Calculated properties

C3PbSi2(100) surface [#44], 9.8 Å film / PW91 / calculated band gap: 0.15 eV
berndtite (S2Sn) [#164], nanosheet, 4 layers / optB88-vdW / electron affinity: 5.55 eV; vs experimental value: S2Sn (P-3m1): electron affinity 4.16 eV (single crystal, 300 K, slight surface contamination, possible band bending, XPS and IPES)